{"formula": "Ti4VBi2", "sg": "#140", "xc": "HSE06", "near-Fermi-level density of states (DOS, window half-width ≈ 0.4 eV) [states/eV per atom]": 0.580}
{"formula": "NiCuAl2", "sg": "#8", "xc": "r2SCAN+rVV10", "near-Fermi-level density of states (DOS, window half-width ≈ 0.4 eV) [states/eV per atom]": 0.499}
{"formula": "In2Se", "sg": "C2/m", "case": "Tl substituting for In (next to 4 In and 2 Se), 1 in 16", "xc": "vdW-DF-C09", "near-Fermi-level density of states (DOS, window half-width ≈ 0.4 eV) [states/eV per atom]": 0.180}
{"formula": "HfNbTi2O8", "sg": "Pmm2", "case": "neutral O vacancy (site 5 of 8), 24-atom cell", "xc": "HSE06", "near-Fermi-level density of states (DOS, window half-width ≈ 0.4 eV) [states/eV per atom]": 0.193}